Calculated properties

* ordered CdS$_{0.4}$Se$_{0.6}$(100) surface [Imm2, orthorhombic], thickness t = 4.2 Å: DFT-r2SCAN calculated smallest direct gap 2.369 eV
* TiTaNb$_2$N$_4$(110) surface [P4mm, tetragonal], thickness t = 6.5 Å: DFT-PBEsol E$_{vac}$ − E$_F$ 3.00 eV